Simulation summary

When the reaction MoOCl4 → MoOCl3* + Cl* at a full inhibitor layer of butanethiol (bound by BuSH → C4H9S* + ½ H2; 5.9 per nm²), less one molecule per cell, on clean (110) surface of molybdenum (1.54 nm² cell, gas at 10 Pa) is calculated with transition-state theory on optB88-vdW//r2SCAN+rVV10 (remark: not checked against measurements; an unconfirmed saddle; the inhibitors move aside, over an unknown barrier; with estimated vibrations), the log10 of the reverse rate constant in s⁻¹ (400 °C) is 12.2.
We ran a collision-limit estimate on CCSD(T)//PBE0-D3(BJ) on the gas-phase reaction SnMe3(OMe) → SnMe2(OMe) + Me (remark: not checked against measurements) and found that its log10 of an upper bound on the high-pressure rate constant in s⁻¹ (200 °C) is -13.5, its log10 of an upper bound on the high-pressure rate constant in s⁻¹ (300 °C) is -7.9 and its log10 of an upper bound on the high-pressure rate constant in s⁻¹ (400 °C) is -4.0.
When gaseous Mo(allyl) (name: (allyl)molybdenum) is calculated with r2SCAN-D4//ωB97X-D3(BJ) (remark: not checked against measurements; a ground state's spin is unsure), the adiabatic electron affinity is 0.67 eV and the anion vertical detachment energy is 0.64 eV.
When the gas-phase reaction Rh(hfac)(chd) → Rh(chd) + hfac (chd: 1,3-cyclohexadiene, hfac: hexafluoroacetylacetonato) is calculated with ωB97M-V//PBE0-D3(BJ) (remark: not checked against measurements; unsure, as CCSD(T) disagrees; a structure keeps a stray imaginary mode), the bond dissociation enthalpy at 298 K is 471.2 kJ/mol, the Gibbs energy of reaction at 298 K and 1 bar is 402 kJ/mol, the Gibbs energy of reaction at 500 K and 1 bar is 353 kJ/mol and the Gibbs energy of reaction at 700 K and 1 bar is 305 kJ/mol.
We ran ωB97M-V/SMD//B3LYP-D4 on the breaking of the zinc–oxygen bond by aqueous HF2⁻ in the Zn(OH)(H2O)2–OSn(OH)3 cluster model of indium, gallium, zinc or tin oxide (for example IGZO or ITO) (3 further explicit waters, etchant at 1 mol/L, a path on which the metal first binds the new group) (remark: this method missed its lab check; includes the metal's uptake of water; the metal may hold too few waters; forms with a further bridge, which can be much lower, were left out) and found that its Gibbs energy of the reactant complex relative to the separated reactants (25 °C) is -92.0 kJ/mol, its Gibbs energy of the first transition state relative to the separated reactants (Zn-F forms, 25 °C) is -87.1 kJ/mol, its Gibbs energy of the first intermediate relative to the separated reactants (with the bond whole and a new group other than water on the metal, 25 °C) is -118.5 kJ/mol, its Gibbs energy of the second transition state relative to the separated reactants (Zn-F forms, 25 °C) is -102.4 kJ/mol, its Gibbs energy of the second intermediate relative to the separated reactants (with the bond whole and a new group other than water on the metal, 25 °C) is -115.2 kJ/mol and its Gibbs energy of the third transition state relative to the separated reactants (Zn-O breaks, 25 °C) is -84.7 kJ/mol.
We ran rev-vdW-DF2//r2SCAN+rVV10 on Mo(CO)6 on the fully Si–H terminated Si(111) surface (coverage 0.87 per nm², intact) (remark: not checked against measurements) and found that its adsorption energy (negative if bound) is -0.28 eV.
When polar orthorhombic (Pca21) ZrO2 with Nb on 12.5% of the cation sites and compensating vacancies on 3.12% of the cation sites (stress-free, one quasi-random Zr27Nb4O64 cell, lowest unconstrained path found for polarization reversal in 32 formula units) is calculated with DFT (PBEsol) (remark: not checked against measurements), the switching barrier is 29.8 meV per formula unit.
When the gas-phase ligand exchange MoBr4 + AlH(CH3)2 → MoHBr3 + Al(CH3)2Br is calculated with ωB97M-V//ωB97X-D3(BJ) (remark: not checked against measurements), the reaction enthalpy at 298 K is -61.4 kJ/mol, the Gibbs energy of reaction at 100 °C and 1 bar is -68.9 kJ/mol, the Gibbs energy of reaction at 200 °C and 1 bar is -71.5 kJ/mol, the Gibbs energy of reaction at 300 °C and 1 bar is -74.3 kJ/mol and the Gibbs energy of reaction at 400 °C and 1 bar is -77.1 kJ/mol.
We ran r2SCAN+rVV10 on ZrO2 with the monoclinic P21/c structure and dual cation substitution by Y (12.5%) and Mo (6.25%) (stress-free, one quasi-random Zr26Y4Mo2O64 cell) and found that its density is 5.792 g/cm³ and its effective polar phonon frequency is 334 cm-1.
When an inhibitor layer of methanesulfonic acid (bound by MeSO3H + OH* → CH3SO3* + H2O) on amorphous Al2O3 with 7.2 OH per nm² (1.11 nm² cell) is calculated with rev-vdW-DF2//r2SCAN+rVV10 (remark: r2SCAN+rVV10 missed its lab check on layers' densities and losses; one patch of a glass that a learned potential made; the slab has a lower form), the saturation coverage (until sites run out or further molecules gain over 1.0 eV less than the first) is 3.6 molecules per nm².
We ran r2SCAN + spin-orbit coupling on L12 Al3Lu (Pm-3m) (remark: not checked against measurements) and found that its Fermi surface area summed over both spins is 23.0 Å⁻², its mean Fermi velocity is 10.4 ×10⁵ m/s and its density of states at the Fermi level is 0.281 states/(eV atom).
When the gas-phase reaction HN(CH3)2 + cyclo[OSiH2OSiH2OSiH2OSiH2] → CH3N(CH3)SiH2OSiH2OSiH2OSiH2OH (second reactant: a molecular model of a siloxane ring of four Si; surface modeled: silica) is calculated with PBE0-D3(BJ)//ωB97X-D3(BJ) (remark: not checked against measurements), the activation enthalpy at 298 K (from separated reactants, singlet path) is 77.2 kJ/mol.
When the reaction Ru(tmm)(CO)3 → Ru(tmm)(CO)2* + CO* (Ru(tmm)(CO)3 = tricarbonyl(trimethylenemethane)ruthenium) on clean TiN (100) facet (1.16 nm² cell, gas at 10 Pa) is calculated with transition-state theory on optB88-vdW//r2SCAN+rVV10 (remark: r2SCAN+rVV10 missed its lab check on sticking probabilities), the Arrhenius activation energy of the reaction from the adsorbed state (250 °C) is 0.66 eV, the log10 of the rate constant of the reaction from the adsorbed state in s⁻¹ (250 °C) is 6.7, the log10 of the reverse rate constant in s⁻¹ (250 °C) is 3.8 and the log10 of the forward rate per site in s⁻¹, ignoring the reverse reaction (250 °C) is 3.1.
When the reaction Si-O + HF → Si-F + H-O of one molecule with one Si-O bond in fluorine-doped silicate glass (SiOF) with 7 at% F (Si36F8O68 supercell) (at one 1.63 Å bond picked for a low product, with the attacked Si bonded to 4 O, and the leaving O to 2 Si at an angle of 123° to the bond) is calculated with r2SCAN+rVV10 (remark: barely checked against measurements; the glass is a bond-switching model; probably about 0.2 eV too low, to judge by coupled cluster on molecules), the transition-state energy (relative to the free gas and the empty glass) is 0.73 eV and the activation barrier (from the molecule's lowest state beside the bond) is 1.18 eV.
We ran r2SCAN+rVV10 on ZB AlN containing 33.3% indium (cation basis) (stress-free, one quasi-random Al32In16N48 cell) (remark: not checked against measurements) and found that its lattice constant a is 4.564 Å.
When the gas-phase dissociative electron attachment e⁻ + Sb(NMe2) → Sb⁻ + NMe2 is calculated with PBE0-D3(BJ)//ωB97X-D3(BJ) (remark: not checked against measurements; a ground state's spin is unsure), the thermochemical threshold energy at 0 K is 0.80 eV.
We ran PBEsol on rescaled r2SCAN geometries on a freestanding 0.84-nm-thick (001)-oriented thin film of orthorhombic nickel monosilicide (Pnma, No. 62) (12 atomic layers, both faces Si-terminated and cut 0.59 Å above the next Ni layer, with 5.9 Cl atoms/nm² adsorbed in an ordered layer on the top face, 300 K, current along [010]) (remark: not checked against measurements) and found that its ballistic conductance per width (Fermi level shifted by -0.2 eV) is 6.25 G₀/nm, its ballistic conductance per width (Fermi level shifted by -0.1 eV) is 6.14 G₀/nm, its ballistic conductance per width (Fermi level shifted by +0.1 eV) is 6.67 G₀/nm and its ballistic conductance per width (Fermi level shifted by +0.2 eV) is 6.53 G₀/nm.
We ran r2SCAN meta-GGA on an In atom (with a share of the trapped electrons; neighbours O at 2.12, 2.15, 2.18 and 2.62 Å; nearest metal In at 2.72 Å; 2.85 Å from the defect) at interstitial H (charge -1; as a hydroxyl; nearest metals Ga at 2.4 Å, In at 2.5 Å, In at 2.8 Å, Ga at 2.9 Å and Ga at 3.0 Å) in indium gallium oxide (amorphous, 1 In per 2 Ga) (remark: such values missed their lab check, which had only other elements; a learned potential made the glass; it may ionize in a larger cell; metals trap two of the electrons, and in HSE06 such forms are almost never as stable as charge +1) and found that its quadrupole coupling C_Q of ¹¹⁵In is -272 MHz and its field-gradient asymmetry η is 0.43.
When the reaction IrO(Cp)* → IrO* + (Cp)* on Ir(211) is calculated with rev-vdW-DF2 (remark: this method puts whole depositions too far uphill), the reaction energy (each species adsorbed separately) is -1.02 eV.
When Os_Mo defect in a free-standing 2H-MoSe2 monolayer is calculated with r2SCAN+rVV10 (remark: not checked against measurements), the formation energy when neutral (from hcp Os and bcc Mo) is 2.95 eV.
We ran r2SCAN+rVV10//rev-vdW-DF2 on the reaction Cu(P(CH3)3)(Cp)* + O* → Cu(cyclo[CCHCHCHCH])(P(CH3)3)* + OH* on Cu(111) (remark: the same calculation in rev-vdW-DF2 missed its lab check; a lower minimum lies just before the saddle) and found that its activation barrier from the separately adsorbed reactants is 0.18 eV.
We ran HSE06 on r2SCAN geometries on an O atom (neighbours Ga at 1.86 Å (which has 3 O), Ga at 1.92 Å (4 O), In at 2.19 Å (5 O); H at 2.24 Å; 1.88 Å from the defect) at an O vacancy holding one H (charge 0; as H on metal; the missing O was bonded to 3 Ga; nearest metals Ga at 1.9 Å, Ga at 1.9 Å, Ga at 2.5 Å, Ga at 3.3 Å and Ga at 3.3 Å) in amorphous indium gallium zinc oxide with an atomic ratio of In:Ga:Zn = 1:3:2 (remark: a learned potential made the glass; this form is never the stable one in HSE06) and found that its net s spin on the atom (in its PAW sphere) is 0.009 electrons and its net p spin on the atom (in its PAW sphere) is 0.054 electrons.
We ran r2SCAN-D4/SMD//B3LYP-D4 with no outer waters on the aqueous equilibrium [Ga(H2O)6]³⁺ + H2PO2⁻ ⇌ [Ga(H2PO2)(H2O)5]²⁺ + H2O (ligand, in any protonation state: hypophosphite) (remark: the same calculation in ωB97M-V/SMD missed its lab check; the method's mean absolute error on like measurements is 8.8 log units) and found that its log10 of the binding constant at 25 °C is 13.0.
When the reaction Si-CH3 + H2 → Si-H + CH4 of one molecule with one Si-CH3 bond in organosilicate glass (SiCOH) with two methyl groups to three Si (modelled as Si27C18O45H54) (at one 1.84 Å bond picked for a low transition state, with the attacked Si bonded to 3 O and 1 C, and the leaving C to 3 H and 1 Si at angles of 110°, 111° and 112° to the bond) is calculated with transition-state theory on r2SCAN+rVV10 (remark: not checked against measurements; the glass is a bond-switching model; other bonds change too; no tunnelling or back reaction), the log10 of the prefactor in s⁻¹ (including the zero-point term, 25 °C) is 9.6, the log10 of the rate constant in s⁻¹ (once the molecule is beside the bond, 400 °C) is -12.8, the log10 of the rate per bond in s⁻¹ (in equilibrium with the gas at 1 bar, 400 °C) is -15.5, the log10 of the prefactor in s⁻¹ (including the zero-point term, 400 °C) is 9.7, the log10 of the rate constant in s⁻¹ (once the molecule is beside the bond, 900 °C) is -3.4 and the log10 of the rate per bond in s⁻¹ (in equilibrium with the gas at 1 bar, 900 °C) is -6.0.